First-principles data

Task: estimate the RPBE at r2SCAN's lattice result for the P–Ga complex (P_{C}–Ga_{Si}) in 4H-SiC in P6₃mc, no. 186 (polytype 4H, total charge Q = 0, local symmetry Cs).
Answer: mean distance from P to 3 Si neighbours (for the defect's P) 2.128 Å